Computed values

The reaction O-H* + AlEt3 → O-AlEt2* + C2H6 (AlEt3 = triethylaluminium) on methylated a-SiO$_2$ slab modeling SiOCH, bearing 2.8 Si-CH$_3$ groups and 1.4 OH groups per nm² (surface cell area 1.45 nm², p = 10 Pa) was studied in transition-state theory on r²SCAN+rVV10 (remark: not checked against measurements; one patch of a glass that a learned potential made; the slab may have a lower form), where its Arrhenius activation energy for desorption of the gaseous product at 250 °C equals 0.37 eV, its log10(ν$_{des}$ / s⁻¹) of the gaseous product at 250 °C equals 14.9 and its log10 of the desorption rate constant of the gaseous product in s⁻¹ at 250 °C equals 11.4.